Calculated properties

m-HfO₂, interstitial hafnium (Hfᵢ), net magnetization 0 μB (q = +4), 1 μB (q = +3)
functional: HSE06
remark: an unsure charge correction; such barriers missed their lab check, and real ones can be far lower
ΔEb for e⁻ capture (Marcus), initial charge state +4: 0.79 eV

Si, manganese interstitial (Mnᵢ), net magnetization 4 μB (q = +1), 3 μB (q = 0)
functional: DD-r2SCAN
remark: such barriers missed their lab check, and real ones can be far lower
ΔEb for e⁻ capture (Marcus), initial charge state +1: 0.20 eV
Marcus barrier for hole capture in charge state 0: 1.72 eV